{"compound": "Mo_S in freestanding 1L MoS2 (2H phase, biaxial strain ε = +2%)", "method": "rev-vdW-DF2", "preferred charge state when the Fermi level lies at the middle of the band gap [e]": 0.00}
{"compound": "Mo_W–V_Se complex in free-standing monolayer 2H-WSe2", "method": "dielectric-dependent range-separated hybrid r2SCAN", "preferred charge state when the Fermi level lies at the middle of the band gap [e]": 0.00, "upper limit of the stable charge-state range [e]": 0.00, "lowest stable charge state [e]": -1}